First-principles data

According to r2SCAN, Sn on Cd's site at the Te core of the 30° Shockley partial in CdTe in F$\bar{4}$3m (Burgers vector 1/6⟨112⟩, line direction ⟨110⟩, glide plane (111), lowest-energy core found, one defect per 18.5 Å of line) has a d$_{min}$(Sn–X) in bulk, X = any neighboring atom, charge state +1 of 2.94 Å, a Löwdin charge of Sn in the bulk, charge state +1 of 0.29 e and a Hirshfeld μ(Sn), bulk site, charge state +1 of 0.13 Bohr magnetons. At the r2SCAN level, amorphous ZrO$_{2}$ with one added Sn atom (charge state 0, averaged over the lowest-energy site in each cell) (remark: this method missed its lab check; a learned potential made the glass) shows a NN distance around Sn of 2.22 Å.